At the DFT-r2SCAN level, C2N2SSc8Se3 [C2/m] (-1.5% (001) biaxial strain) shows a V/N of 15.3 Å³/atom. According to MACE-MPA-0 (machine-learned potential), IrRuSi3V [Pmm2] has a V/N of 15.9 Å³/atom.